{"formula": "MgHg₂Se₂S", "sg": "Cmc2₁", "case": "interstitial C atom", "xc": "r²SCAN", "remark": "may include the filling of a band", "binding energy of an extra carbon atom to the host lattice [eV]": -4.69}
{"formula": "Pd9Si2", "sg": "Pnma", "case": "interstitial C", "xc": "r²SCAN", "binding energy of an extra carbon atom to the host lattice [eV]": -1.51, "relaxation volume of one C interstitial [Å^3]": 5.3, "M_tot(host cell + one C atom) − M_tot(host cell) [Bohr magnetons]": 0.00}